Calculated properties

GaAlN2 (gallium aluminum nitride) (#156), -1.2% biaxial strain in the (0001) plane; PBEsol; out-of-plane strain ε⊥ for the (0001) orientation 0.612 %
SiSn (#187), +1.5% biaxial strain in the (0001) plane; r²SCAN; out-of-plane strain ε⊥ for the (0001) orientation -0.432 %
Mg3Sb2 (magnesium antimonide) (#164), +1.5% biaxial strain in the (0001) plane; r²SCAN; out-of-plane strain ε⊥ for the (0001) orientation -0.755 %
Ti2AlC MAX phase (#194), +1% biaxial strain in the (0001) plane; PBEsol; out-of-plane strain ε⊥ for the (0001) orientation -0.445 %
Ti2AlN MAX phase, -2.4% biaxial strain in the (0001) plane; PBEsol; out-of-plane strain ε⊥ for the (0001) orientation 1.487 %
wurtzite ZnO, +1.2% biaxial strain in the (0001) plane; PBEsol; out-of-plane strain ε⊥ for the (0001) orientation -1.260 %
Ni2Ga3 (P-3m1), -1% biaxial strain in the (0001) plane; PBEsol; out-of-plane strain ε⊥ for the (0001) orientation 0.512 %
α-quartz SiO2 (P3121), +0.5% biaxial strain in the (0001) plane; PBEsol; out-of-plane strain ε⊥ for the (0001) orientation -0.091 %
Ba2NH (#166), -0.5% biaxial strain in the (0001) plane; PBEsol; out-of-plane strain ε⊥ for the (0001) orientation 0.363 %
KLaS2 (potassium lanthanum sulfide) (#166), +1.5% biaxial strain in the (0001) plane; PBEsol; out-of-plane strain ε⊥ for the (0001) orientation -1.253 %
Pt2Al3 (P-3m1), +3% biaxial strain in the (0001) plane; PBEsol; out-of-plane strain ε⊥ for the (0001) orientation -1.668 %
GaBP2 (#156), +1.2% biaxial strain in the (0001) plane; PBEsol; out-of-plane strain ε⊥ for the (0001) orientation -0.308 %
rhombohedral Al4C3, +1% biaxial strain in the (0001) plane; PBEsol; out-of-plane strain ε⊥ for the (0001) orientation -0.292 %
delafossite PtCoO2, +1.5% biaxial strain in the (0001) plane; PBEsol; out-of-plane strain ε⊥ for the (0001) orientation -0.767 %
InAl2N3 (indium aluminum nitride) (#156), -1.5% biaxial strain in the (0001) plane; PBEsol; out-of-plane strain ε⊥ for the (0001) orientation 0.702 %
wurtzite GaN (#186), -3% biaxial strain in the (0001) plane; PBEsol (remark: doubtful); out-of-plane strain ε⊥ for the (0001) orientation 1.540 %
GeSi3 (P3m1), -1% biaxial strain in the (0001) plane; r²SCAN; out-of-plane strain ε⊥ for the (0001) orientation 0.301 %
InAlN2 (indium aluminum nitride) (#160), -0.8% biaxial strain in the (0001) plane; PBEsol; out-of-plane strain ε⊥ for the (0001) orientation 0.412 %
MgZnO2 (magnesium zinc oxide) (#187), -3% biaxial strain in the (0001) plane; PBEsol; out-of-plane strain ε⊥ for the (0001) orientation 2.999 %
Ca2N (calcium nitride) (#166), +0.75% biaxial strain in the (0001) plane; PBEsol; out-of-plane strain ε⊥ for the (0001) orientation -0.165 %
wurtzite InN (#186), +1.5% biaxial strain in the (0001) plane; PBEsol; out-of-plane strain ε⊥ for the (0001) orientation -1.226 %
rhombohedral perovskite KNbO3, -2.25% biaxial strain in the (0001) plane; PBEsol; out-of-plane strain ε⊥ for the (0001) orientation 1.566 %
delafossite AgInO2 (#166), -0.5% biaxial strain in the (0001) plane; PBEsol; out-of-plane strain ε⊥ for the (0001) orientation 0.280 %
BeCdSSe (P3m1), -1.2% biaxial strain in the (0001) plane; PBEsol; out-of-plane strain ε⊥ for the (0001) orientation 0.644 %